DFT results

According to B3LYP-D4/C-PCM, the second intermediate in Ge–O bond cleavage of Ge(OH)-OGeOH (GeO cluster model) by H3PO4 in water (3 further explicit waters, etchant at 1 mol/L, associative path; at this point: adduct) has a Ge-O distance (bond to the leaving group) of 2.034 Å.